Computed values

gold deposited at 0.3 monolayers per second on the (100) surface of palladium held at 330 K and +2% strain by VASP (PBE) → terrace diffusion barrier 0.644 eV, step-descent barrier 0.518 eV, log10 island density (cm^-2) 13.02, uncovered seed fraction at 1 ML 5.57 %, fraction of atoms exchanged into the seed layer 0.1 %
Rh on Rh(100), at 640 K and 3 ML/s by VASP (PBE) → terrace diffusion barrier 0.800 eV, step-descent barrier 1.03 eV, log10 island density (cm^-2) 12.53, uncovered seed fraction at 1 ML 28.7 %, fraction of atoms exchanged into the seed layer 0.0 %
Ag/Pd(100) grown at 380 K with a flux of 100 ML s⁻¹ by DFT-PBE → terrace diffusion barrier 0.474 eV, step-descent barrier 0.468 eV
Ag grown at 0.1 ML/s on Ag(100) held at 285 K by DFT-PBE → terrace diffusion barrier 0.434 eV, step-descent barrier 0.500 eV
Pd grown at 0.3 ML/s on Pd(100) held at 370 K by DFT-PBE → terrace diffusion barrier 0.730 eV, step-descent barrier 0.856 eV
Cu/Pd(100) grown at 350 K with a flux of 0.001 ML s⁻¹ by VASP (PBE) → terrace diffusion barrier 0.666 eV, step-descent barrier 0.515 eV, log10 island density (cm^-2) 12.29, uncovered seed fraction at 1 ML 0.906 %, fraction of atoms exchanged into the seed layer 0.4 %